Computed values

[HSE06 on r2SCAN geometries] a-InGaZnO4 model prepared by cooling at 270 K/ps, O atom (bonded to 2 Ga and 1 Zn; 2.85 Å from the defect) at interstitial H (charge +1; as a hydroxyl; nearest metals Ga at 2.4 Å, Zn at 2.6 Å, Ga at 2.6 Å, In at 2.7 Å and In at 2.7 Å) (remark: such values missed their lab check; a learned potential made the glass): quadrupole coupling C_Q of ¹⁷O = 4.67 MHz